Computed values

Task: estimate the rev-vdW-DF2 result for Ir(CH3C(O)CHC(CH2)O) adsorbed on Ir(100).
Answer: shortest Ir-Ir bond length at the adsorbate/surface interface 2.54 Å, closest C(ads)–Ir(surf) contact 2.14 Å, closest O(ads)–Ir(surf) contact 2.16 Å, maximum C-C bond length within the adsorbate 1.50 Å, longest C-O bond length in the adsorbate 1.34 Å and Ir–O bond length in the adsorbate 2.06 Å